C<sub>16</sub>H<sub>14</sub>CuIN<sub>2</sub>S<sub>3</sub> (space group P-1)
functional: r2SCAN+rVV10 shifted to the HSE06 gap
refractive index at 589 nm at 12° to the c axis: 1.87
n (λ = 589 nm, E at 46° to b): 1.96
RI at 589 nm (vibration direction 43° from a): 2.11

C24H26O6S2 (space group P-1)
functional: r2SCAN+rVV10 shifted to the HSE06 gap
refractive index at 589 nm at 45° to the c axis: 1.62
RI at 589 nm (vibration direction 18° from a): 1.85
n (λ = 589 nm, E at 40° to b): 2.00

Pr<sub>2</sub>Br<sub>5</sub> (space group P2<sub>1</sub>/m)
functional: r2SCAN+rVV10 shifted to the HSE06 gap
RI at 589 nm (along a): 1.98
refractive index n for 589 nm light polarised normal to (001): 2.27
real part of the refractive index for E ∥ b at 589 nm: 2.93

KBiTe<sub>2</sub>O<sub>8</sub> (space group C2/c)
functional: r2SCAN shifted to the HSE06 gap
real part of the refractive index for E ∥ b at 589 nm: 2.07
RI at 589 nm (vibration direction 15° from a): 2.08
refractive index at 589 nm at 55° to the c axis: 2.15